First-principles data

Compound; Symmetry; System; Method; Remark; Result
InNaO2; P63/mmc; -; r2SCAN; -; net moment 0.00 μB/atom
BaSi2As2; P42mc; -; r2SCAN; -; energy of formation -0.65 eV/atom
Al3In2K2F13; P-1; -; r2SCAN+rVV10; -; net moment 0.00 μB/atom
Na3Dy2B3O9; Amm2; -; HSE06; 4f levels left out; theoretical least direct gap 5.64 eV
LiMo6S8; R-3; wavelength: 555, thickness: 200; PBEsol; -; "yellowness b* 1; chroma C* 1; share of sunlight that a flat surface absorbs 57 %; transmittance of daylight through a film 200 nm thick 0.0 %; width of the hyperbolic range of photon energy 0.00 eV; contrast of the reflectance between polarisations at 555 nm 1 points"
Ru3TcB6; P3m1; -; r2SCAN; -; energy of formation -0.38 eV/atom
A15 BeMo3; -; -; r2SCAN+rVV10; -; net moment 0.00 μB/atom
NbH2; P63mc; -; r2SCAN; -; energy of formation -0.24 eV/atom
InTeCl; Pnma; -; HSE06+D3; -; energy of formation -0.78 eV/atom
NaAlTeO3F2; P21/c; -; r2SCAN; -; theoretical band gap 4.10 eV
Al2InAs3; Imm2; -; r2SCAN+rVV10; -; "density 4.48 g/cm³; cohesive energy 3.74 eV/atom"
Cd2Li3Cl7; P-1; -; r2SCAN+rVV10; -; net moment 0.00 μB/atom